DFT results

sapphire (Al2O3), O-site vacancy neighboring a substitutional Ca impurity at the Al site, charge state -1 | DFT-r2SCAN (remark: the vacancy's electrons may be shared out unevenly) | Bader charge of Al (one atom 2.3 Å from the defect's centre, the lower in value of 2 sorts there) 1.38 e | Bader charge of Al (one atom 2.3 Å from the defect's centre, the higher in value of 2 sorts there) 2.42 e | Bader charge of O (one atom 2.4 Å from the defect's centre) -1.64 e | Bader charge of O (mean over 3 atoms 2.5 Å from the defect's centre) -1.63 e | Bader charge of Al (one atom 2.5 Å from the defect's centre) 2.33 e | Bader charge of O (mean over 2 atoms 2.7 Å from the defect's centre) -1.69 e
Al(111) (clean surface), surface Al atom (bonded to 9 Al, and to Co of the adsorbate; 0.2 Å above the adsorbate-free surface's top heavy atom; one of 3 alike) beside the adsorbed product of the step CoCp(CO)2 → Co(C5H5)(CO)* + CO*, adsorbed at a surface density of 0.91 × 10¹⁴ per cm² | r²SCAN on r²SCAN+rVV10 geometries (remark: the product may have lower forms) | Bader charge of Al (ground state) 0.54 e | Bader charge of Al (with the core hole, counting its charge) -0.92 e | range of the initial-state Al 2p3/2 shifts over the like atoms (highest less lowest) 0.11 eV
monoclinic HfO2, substitutional Ca impurity at the Hf site neighboring a substitutional Al impurity at the Hf site, charge -3, atom: Al with 6 O at 1.82 to 2.17 Å, part of the defect | DFT-r2SCAN | Bader charge of Al (ground state) 2.52 e
AlN(0001), with three F for every four top Al atoms, surface Al atom (bonded to 3 N and F; 1.8 Å below the adsorbate-free surface's top heavy atom) beside reacted SiH2Cl2 (split into ClH2Si (on Al and F) and Cl (on Al)), coverage 1.00 per nm² | r²SCAN on r²SCAN+rVV10 geometries (remark: the slab has an unscreened polarization field; other products may be lower) | Bader charge of Al (ground state) 2.42 e | Bader charge of Al (with the core hole, counting its charge) 2.67 e
H-covered Ru(0001) (θ = 1 ML, fcc sites), Al atom (in a molecule with no bond to the surface; bonded to O and 2 C) of intact adsorbed AlMe2(OiPr), adsorbed at a surface density of 0.99 × 10¹⁴ per cm² | r²SCAN on r²SCAN+rVV10 geometries (remark: at best metastable, as a reacted form is lower) | Bader charge of Al (ground state) 2.29 e
an extra Al atom in amorphous Al2SiO5, charge 0, mean over cells | DFT-r2SCAN (remark: a learned potential made the glass; charge or spin leaves the guest in some cells) | Bader charge of Al (at the start of migration) 2.35 e | strain energy of the glass (at the start of migration) 10.31 eV